First-principles data

WC run on rhombohedral HfZrCSe in R3m, +2.4% biaxial strain in the (0001) plane finished: volume = 16.6 Å³/atom
r²SCAN+rVV10 run on monoclinic Ba2LaNbO6 in C2/m finished: calculated band gap = 3.62 eV
DFT (PBEsol) run on trigonal Cd2MgS3 in P3m1, +2.4% biaxial strain in the (0001) plane finished: volume = 24.7 Å³/atom
DFT (LDA) run on tetragonal Fe2Co2Pd in I4mm finished: volume = 11.4 Å³/atom
DFT (r2SCAN) run on orthorhombic Ba2TiRuO6 in Amm2 (remark: doubtful) finished: net magnetic moment = 0.20 μB/atom
DFT (PBEsol) run on orthorhombic Nb2Te5 in Cmmm finished: density of states within about 0.2 eV of the Fermi level = 0.717 states/eV per atom
DFT (PBE) run on trigonal lanthanum lutetium oxide in P3m1, -0.75% uniaxial strain along [11-20] finished: calculated band gap = 4.11 eV; vs experimental value: unstrained LaLuO3 (perovskite, Pnma): optical gap = 5.6 eV
rVV10 run on monoclinic SnGe3TeSe3 in Pm, +2.4% biaxial strain in the (001) plane finished: mean electron effective mass = 0.26 m_e
MACE-MPA-0 (machine-learned potential) run on tetragonal Cu2OSe in P-4m2 finished: lowest optical phonon at the zone centre (negative if imaginary) = 96.16 cm⁻¹
DFT (PBE) run on trigonal Ir2Pd2GeSi in P3m1, +0.5% biaxial strain in the (10-10) plane finished: density of states within about 0.2 eV of the Fermi level = 0.541 states/eV per atom, energy relative to the unstrained cell = 0.320 meV/atom, mean in-plane stress, positive in tension = 0.712 GPa
MACE-MPA-0 (machine-learned potential) run on hexagonal ordered Si0.5Ge0.5 in P-6m2 finished: volume = 21.8 Å³/atom
revPBE run on CoSn2 in I4/mcm finished: density of states within about 0.2 eV of the Fermi level = 0.480 states/eV per atom
CHGNet 0.3.0 (machine-learned potential) run on rhombohedral NbSi6C7 in R3m finished: volume = 11.0 Å³/atom
MACE-MPA-0 (machine-learned potential) run on tetragonal CuNb2MoCo8 in P-4m2 finished: volume = 12.3 Å³/atom
DFT (PBE) run on tetragonal ScNbC2 in P4/mmm finished: volume = 11.6 Å³/atom
DFT (LDA) run on VTiCN in P4/mmm finished: lattice constant a = 2.943 Å, lattice constant c = 4.105 Å, density = 5.829 g/cm³, mean distance to the nearest neighbour = 2.053 Å, shortest distance from Ti to its first shell of neighbours = 2.053 Å, longest distance from Ti to its first shell of neighbours = 2.081 Å